1. (100) CaTiIr$_2$Ge surface (I$\bar{4}$m2), 6.0 Å thin film: mBEEF (remark: doubtful: it includes the strain energy of another functional's geometry) surface energy 1.46 J/m2
2. (010) Mg$_6$InGa$_5$ surface (C2/m), 12.9 Å thin film: r2SCAN surface energy 0.73 J/m2
3. Rb2CdSnTe4 (I-42m), (100) surface, 4.4 Å film: r2SCAN+SOC (remark: doubtful: it includes the strain energy of another functional's geometry) surface energy 0.20 J/m2
4. (100) RbZnInAs$_2$ surface (C2/m), 20.2 Å thin film: PBEsol surface energy 0.41 J/m2